[r2SCAN + SOC] K2CdSbH [#11]: valence-band spin-splitting energy = 0.00 meV, k-linear spin-splitting coefficient of the valence band = 0.00 eV Å, conduction-band spin splitting = 0.00 meV, conduction band spin splitting parameter αc = 0.00 eV Å
[r2SCAN + SOC] Ca2(Cl2)(SO4)2 [#12]: valence-band spin-splitting energy = 0.00 meV, k-linear spin-splitting coefficient of the valence band = 0.00 eV Å, conduction-band spin splitting = 0.00 meV, conduction band spin splitting parameter αc = 0.00 eV Å
[r2SCAN + SOC] strontium tin selenide Sr2SnSe5 [#18]: valence-band spin-splitting energy = 10 meV, k-linear spin-splitting coefficient of the valence band = 0.15 eV Å, conduction-band spin splitting = 0.00 meV, conduction band spin splitting parameter αc = 0.10 eV Å
[r2SCAN + SOC] ordered Na1.5Li1.5AlF6 [#230]: valence-band spin-splitting energy = 0.00 meV, k-linear spin-splitting coefficient of the valence band = 0.00 eV Å, conduction-band spin splitting = 0.00 meV, conduction band spin splitting parameter αc = 0.00 eV Å
[r2SCAN + SOC] LiAg5Br2Cl4 [#38]: valence-band spin-splitting energy = 4 meV, k-linear spin-splitting coefficient of the valence band = 0.09 eV Å, conduction-band spin splitting = 0.00 meV
[r2SCAN + SOC] thallium barium oxide Tl2BaO4 [#227]: valence-band spin-splitting energy = 0.00 meV, k-linear spin-splitting coefficient of the valence band = 0.00 eV Å, conduction-band spin splitting = 0.00 meV, conduction band spin splitting parameter αc = 0.00 eV Å
[r2SCAN + SOC] C11H16N4O5 [#4]: valence-band spin-splitting energy = 0.00 meV, conduction-band spin splitting = 0.00 meV
[r2SCAN + SOC] K5AgO2S [#123]: valence-band spin-splitting energy = 0.00 meV, k-linear spin-splitting coefficient of the valence band = 0.00 eV Å, conduction-band spin splitting = 0.00 meV, conduction band spin splitting parameter αc = 0.00 eV Å
[r2SCAN + SOC] K2S2O6 [#150]: valence-band spin-splitting energy = 0.00 meV, conduction-band spin splitting = 0.00 meV
[r2SCAN + SOC] GaPSe3S [#1]: valence-band spin-splitting energy = 4 meV, k-linear spin-splitting coefficient of the valence band = 0.15 eV Å, conduction-band spin splitting = 0.00 meV, conduction band spin splitting parameter αc = 0.07 eV Å
[r2SCAN + SOC] C22H23ClN2O3 [#1]: valence-band spin-splitting energy = 0.00 meV, conduction-band spin splitting = 0.00 meV
[r2SCAN + SOC] AlSb2Te2BrCl4 [#15]: valence-band spin-splitting energy = 0.00 meV, k-linear spin-splitting coefficient of the valence band = 0.00 eV Å, conduction-band spin splitting = 0.00 meV, conduction band spin splitting parameter αc = 0.00 eV Å
[r2SCAN + SOC] C4H10NO5P [#2]: valence-band spin-splitting energy = 0.00 meV, k-linear spin-splitting coefficient of the valence band = 0.00 eV Å, conduction-band spin splitting = 0.00 meV, conduction band spin splitting parameter αc = 0.00 eV Å
[r2SCAN + SOC] strontium magnesium phosphide Sr2Mg2P3 [#12]: valence-band spin-splitting energy = 0.00 meV, k-linear spin-splitting coefficient of the valence band = 0.00 eV Å, conduction-band spin splitting = 0.00 meV, conduction band spin splitting parameter αc = 0.00 eV Å
[r2SCAN + SOC] Al2Te5 [I4/m]: valence-band spin-splitting energy = 0.00 meV, k-linear spin-splitting coefficient of the valence band = 0.00 eV Å, conduction-band spin splitting = 0.00 meV, conduction band spin splitting parameter αc = 0.00 eV Å
[r2SCAN + SOC] lutetium silver telluride LuAgTe2 [#164]: valence-band spin-splitting energy = 0.00 meV, k-linear spin-splitting coefficient of the valence band = 0.00 eV Å, conduction-band spin splitting = 0.00 meV, conduction band spin splitting parameter αc = 0.00 eV Å
[r2SCAN + SOC] C21H17AsO [#4]: valence-band spin-splitting energy = 0.00 meV, conduction-band spin splitting = 0.00 meV
[r2SCAN + SOC] silver beryllium fluoride AgBeF3 [#15]: valence-band spin-splitting energy = 0.00 meV, k-linear spin-splitting coefficient of the valence band = 0.00 eV Å, conduction-band spin splitting = 0.00 meV, conduction band spin splitting parameter αc = 0.00 eV Å
[r2SCAN + SOC] lanthanum magnesium arsenide LaMg3As3 [#62]: valence-band spin-splitting energy = 0.00 meV, k-linear spin-splitting coefficient of the valence band = 0.00 eV Å, conduction-band spin splitting = 0.00 meV, conduction band spin splitting parameter αc = 0.00 eV Å
[r2SCAN + SOC] CaAg2SnBr6 [R-3]: valence-band spin-splitting energy = 0.00 meV, k-linear spin-splitting coefficient of the valence band = 0.00 eV Å, conduction-band spin splitting = 0.00 meV, conduction band spin splitting parameter αc = 0.00 eV Å
[r2SCAN + SOC] lithium magnesium protactinium sulfide LiMgPaS4 [#74]: valence-band spin-splitting energy = 0.00 meV, k-linear spin-splitting coefficient of the valence band = 0.00 eV Å, conduction-band spin splitting = 0.00 meV, conduction band spin splitting parameter αc = 0.00 eV Å
[r2SCAN + SOC] RhAsTe [#198]: valence-band spin-splitting energy = 65 meV, conduction-band spin splitting = 39 meV
[r2SCAN + SOC] Cs2B12I12 [R-3]: valence-band spin-splitting energy = 0.00 meV, k-linear spin-splitting coefficient of the valence band = 0.00 eV Å, conduction-band spin splitting = 0.00 meV, conduction band spin splitting parameter αc = 0.00 eV Å
[r2SCAN + SOC] Na2Nb2(P2O7)3 [#176]: valence-band spin-splitting energy = 0.00 meV, k-linear spin-splitting coefficient of the valence band = 0.00 eV Å, conduction-band spin splitting = 0.00 meV, conduction band spin splitting parameter αc = 0.00 eV Å
[r2SCAN + SOC] C12H8AgF3N2O4S [#2]: valence-band spin-splitting energy = 0.00 meV, k-linear spin-splitting coefficient of the valence band = 0.00 eV Å, conduction-band spin splitting = 0.00 meV, conduction band spin splitting parameter αc = 0.00 eV Å
[r2SCAN + SOC] C13H14N4O4 [#2]: valence-band spin-splitting energy = 0.00 meV, k-linear spin-splitting coefficient of the valence band = 0.00 eV Å, conduction-band spin splitting = 0.00 meV, conduction band spin splitting parameter αc = 0.00 eV Å
[r2SCAN + SOC] ScVO2(SeO3)2 [#14]: valence-band spin-splitting energy = 0.00 meV, k-linear spin-splitting coefficient of the valence band = 0.00 eV Å, conduction-band spin splitting = 0.00 meV, conduction band spin splitting parameter αc = 0.00 eV Å
[r2SCAN + SOC] ordered Sr0.5Ca0.5Mg15O16 [#123]: valence-band spin-splitting energy = 0.00 meV, k-linear spin-splitting coefficient of the valence band = 0.00 eV Å, conduction-band spin splitting = 0.00 meV, conduction band spin splitting parameter αc = 0.00 eV Å
[r2SCAN + SOC] potassium calcium hydride K2CaH4 [#139]: valence-band spin-splitting energy = 0.00 meV, k-linear spin-splitting coefficient of the valence band = 0.00 eV Å, conduction-band spin splitting = 0.00 meV, conduction band spin splitting parameter αc = 0.00 eV Å
[r2SCAN + SOC] bismuth indium sulfide Bi3In5S12 [#12]: valence-band spin-splitting energy = 0.00 meV, k-linear spin-splitting coefficient of the valence band = 0.00 eV Å, conduction-band spin splitting = 0.00 meV, conduction band spin splitting parameter αc = 0.00 eV Å
[r2SCAN + SOC] Ca2P2S6 [R-3]: valence-band spin-splitting energy = 0.00 meV, k-linear spin-splitting coefficient of the valence band = 0.00 eV Å, conduction-band spin splitting = 0.00 meV, conduction band spin splitting parameter αc = 0.00 eV Å
[r2SCAN + SOC] AcIBr2 [#63]: valence-band spin-splitting energy = 0.00 meV, k-linear spin-splitting coefficient of the valence band = 0.00 eV Å, conduction-band spin splitting = 0.00 meV, conduction band spin splitting parameter αc = 0.00 eV Å